{"formula": "TiIrO4", "sg": "No. 14", "case": "-1% axial strain in the [001] direction", "xc": "GGA-PBE", "density of states within about 0.4 eV of the Fermi level [states/eV per atom]": 0.387, "energy relative to the unstrained cell [meV/atom]": 0.583, "uniaxial stress, positive in tension [GPa]": -1.750}